Computed values

| compound | system | functional | remark | log10 of the ZPE-corrected reverse rate constant in s⁻¹ at 125 °C | log10 of the ZPE-corrected reverse rate constant in s⁻¹ at 400 °C |
|---|---|---|---|---|---|
| vacant O site near the boundary between non-crystalline HfO2 and non-crystalline InGaZn4O7 | 1.8 Å into the amorphous HfO2 from interface 1, total charge 0, reaction: the O vacancy + H2 → 2 H on its cations | HSE06 + transition-state theory with a kT/h prefactor | one path at one site in one model; may include a change elsewhere in the stack; not checked against measurements | -7.0 | 1.4 |
| As dangling bond (back-bonds to one As, one Ga and one In) near Al2O3 on In0.5Ga0.5As(001) with an As-terminated surface | 1.4 Å into the In0.5Ga0.5As from interface 2, the lower As-terminated (001) face of In0.5Ga0.5As against Al2O3, total charge 0, reaction: among the atoms of As• + HF, a step that breaks As-H and forms As-H | HISS + transition-state theory with a kT/h prefactor | one path at one site in one model; a more direct path may be much lower; the dangling bond's spin starts on another atom; more than one step, with one saddle converged; the products have a lower arrangement; not checked against measurements | -16.9 | -4.5 |
| an N dangling bond (backed by two Si) near the interface of Si4O5N2 on Si(001) | 3.7 Å into the amorphous Si4O5N2 from interface 2, total charge 0, reaction: N• + H2 → N-H + H | r2SCAN + transition-state theory with a kT/h prefactor | one path at one site in one model; not checked against measurements | 5.3 | 8.7 |
| a Ge dangling bond (backed by three Ge) near the interface of SiO2 on Ge(001) | 0.7 Å into the Ge from interface 1, total charge +1, reaction: Ge-H + H on an anion → bare Ge + H2 | r2SCAN + transition-state theory with a kT/h prefactor | one path at one site in one model; not checked against measurements | 9.8 | 11.3 |